Computed values

## Mg2Pt3Al (P-3m1)
r2SCAN meta-GGA results
states at the Fermi level: 0.37 per eV per atom